Calculated properties

We ran HSE06 (VASP, on relaxed structures, mesh: 1, repeats: 2x1x1) on F hopping along O-Si⁴⁺-O in amorphous SiO2, model E (around 33: Si-O-Si 121° and 164°) with charge -1 and found that its migration barrier E_m is 1.82 eV.
We ran CCSD(T) (PySCF, jul-cc-pV(D+d)Z) on the reaction between HF and the F2Si group in an H-passivated Si2O2 ring cluster and found that its activation barrier is 0.441 eV and its ΔE_r is -1.566 eV.
We ran the mean of r2SCAN and BEEF-vdW on oxygen on a monolayer of Ni on Ni on Cu(111) at -4% strain and found that its oxygen adsorption energy (θ = 1/4 ML) is -2.35 eV, its ΔΦ at 1/4 ML is 0.99 eV and its energy of surface–subsurface layer interchange in the presence of chemisorbed O is 0.00 eV per atom.
When S migration along the Si⁰-Si²⁺-O path at the Si(001)/SiO2 interface under -1.5% strain (model B, entry 56, Si-Si bond length 2.36 Å, Si-O-Si bond angle 153°) is calculated with r2SCAN (VASP, on a learned potential's structure), the migration barrier E_m is 3.13 eV.
We ran HSE06 + spin-orbit coupling on the antimony dopant replacing silicon at site 1 of atomic plane 3 (coordinated by 4 Si) at the interface between silicon and amorphous Ti0.33Si0.67, sample 4 and found that its segregation energy relative to the bulk is -0.6 eV and its electron barrier height shift is -0.754 eV.
We ran r2SCAN (VASP, on a learned potential's structure, cutoff ev: 450, mesh ang: 32) on the Cu Σ5(210) grain boundary with S at interstitial site 1 and found that its E_seg per defect is -1.20 eV and its grain-boundary energy γ_GB is -0.33 J/m².
We ran a tunnelling model on HSE06 + spin-orbit coupling on B for Si in plane 4 (site 4, with 4 Si as neighbours) at a contact of amorphous Ti0.33Si0.67 on Si, sample 4 and found that its log₁₀[ρ_c/(Ω cm²)] is -9.43.
When a (10-12) grain boundary in Ru with C in hole 1 is calculated with r²SCAN, the GB expansion e_GB is 0.449 angstrom and the area-specific resistance (ASR) is 0.723 fΩ m².
We ran r²SCAN on B_Si at the a-Hf0.50Si0.50/Si contact (sample 3, plane 2, site 4, neighbours: 2 Hf, 4 Si) and found that its ΔV (doped − undoped) is -15.5 Å³, its residual energy following removal of the dopant impurity is 0.00091 eV and its magnitude of the residual volume change ΔV_res after dopant removal is 0.21 Å³.
When a (10-14) boundary between two Ru grains is calculated with LDA (CP2K, on a learned potential's structure, grid ry: 600, mesh ang: 28, transmission mesh ang: 130), the area-specific resistance (ASR) is 0.606 fΩ m².
When the sulfur impurity in a cavity of the amorphous Hf0.50Si0.50 overlayer at its contact with the silicon substrate (site 3, neighbouring 1 Hf and 5 Si, sample 4) is calculated with r2SCAN (VASP, relaxed, force limit: 0.01, spin orbit: False), the segregation energy relative to the bulk is -2.24 eV, the electron barrier height shift is -0.111 eV and the ΔV (doped − undoped) is 10.2 Å³.
We ran r2SCAN (VASP, relaxed, k points: 4) on an amorphous Ti0.50(Si,Ge)0.50 contact on Si0.5Ge0.5 (sample 9) with the Ge atom at site 4 of layer 1 (coordinated to 3 Ti, 2 Ge and 1 Si) replaced by Al and found that its segregation energy relative to the bulk is -0.42 eV, its electron barrier height shift is 0.190 eV and its ΔV (doped − undoped) is -0.473 Å³.